[r²SCAN] K2SeS2 (Cmc2_1): ε_inf = 4.57
[HSE06] K2(ClF4)(HF2) (P2_1/c): ε_inf = 1.94, lowest optical phonon frequency at Γ = 30 cm-1, max. Gamma-point phonon frequency (incl. LO/TO splitting) = 1567 cm-1
[r²SCAN] ordered LiI0.5Br0.5 (Pna2_1): ε_inf = 2.91
[r²SCAN] KSnF3 (P-1): ε_inf = 2.65, lowest optical phonon frequency at Γ = 30 cm-1, max. Gamma-point phonon frequency (incl. LO/TO splitting) = 506 cm-1